According to vdW-DF3-opt2, orthorhombic Ge2PbS3 (Cmc2_1, no. 36) has an E_f of -0.40 eV atom⁻¹.